We ran DD-PBE0 on a single Cl-for-O substitution in an amorphous InGaZnO4 model obtained by cooling at 270 K ps⁻¹ (O site, original bond lengths Ga–O 1.83 Å, Zn–O 2.02 Å, In–O 2.14 and 2.21 Å) (remark: a learned potential made the glass; not checked against measurements; one site in one model) and found that its reaction energy Er for occupying the vacant O site from ½Cl2 (charge state going from 0 to +1, electron chemical potential at the CBM, negative if downhill) is -0.63 eV and its reaction energy Er for occupying the vacant O site from ½Cl2 (charge state going from +2 to +1, electron chemical potential at the CBM, negative if downhill) is -1.86 eV.